DFT results

wurtzite aluminum nitride, defect pair of an aluminum vacancy defect and sulfur on the nitrogen site (VAl–SN), M_tot = 1 μ_B at q = -1, M_tot = 0 μ_B at q = -2
functional: HSE06
remark: the carrier changes its orbital on the way; such barriers missed their lab check, and real ones can be far lower
classical electron trapping barrier from configuration-coordinate potential energy curves, defect charge -1 before capture: 1.65 eV
nonradiative electron capture barrier in the Marcus approximation, charge state -1 before capture: 1.78 eV
non-radiative hole-capture barrier by Marcus theory, starting from charge state -2: 0.93 eV

HF-induced Ge-Ge bond breaking in Ge(OH)₂F-GeH₃ (a germanium cluster model) in water, 3 extra explicit H2O, [etchant] = 1 M, associative pathway
functional: LC-ωPBE-D3(BJ)/SMD//B3LYP-D4
remark: this method missed its lab check
Gibbs free energy of the reactant complex relative to the separated reactants at 25 °C: 21.4 kJ mol⁻¹
free energy of TS1 with respect to the isolated reactants at 25 °C (Ge–F formation with 2 H transfers): 54.8 kJ mol⁻¹
ΔG of the first intermediate (adduct) vs. separated reactants at 25 °C: 23.1 kJ mol⁻¹
ΔG‡ measured from the separated reactants at 25 °C (TS2: Ge–Ge scission and H transfer): 190.1 kJ mol⁻¹
second-intermediate free energy referenced to the free reactants (bond broken, entering group bonded to the centre, 25 °C): 180.4 kJ mol⁻¹
product-complex free energy at 25 °C, referenced to the free reactants: 22.0 kJ mol⁻¹

O vacancy decorated with H and F near the interface of amorphous HfO₂ on amorphous InGaZnO₄, z = 0.0 Å into amorphous HfO₂, with z = 0 at interface 1
functional: r²SCAN
remark: one site in one model; includes a wider rearrangement of the stack; not checked against measurements
H + F binding energy vs. free atoms, positive when bound, at fixed charge state 0: 6.77 eV

amorphous SiO₂ with a surface OH density of 4.1 nm⁻², band of the O-H stretch of hydrogen-bonded OH bonded to Si (the higher in wavenumber of 2 such; one mode per cell) at the reacting site before the step O-H* + SiMe3(NC4H8) → O-SiMe2(NC4H8)* + CH4, 1.5 nm² per periodic cell
functional: r²SCAN+rVV10
remark: one small patch, and a learned potential made the glass
⟨d⟩ of the stretching bonds: 0.972 Å
k∥ (Cartesian, interatomic, along the bond): 44.3 eV/Å²
length of the H···O hydrogen bond: 1.89 Å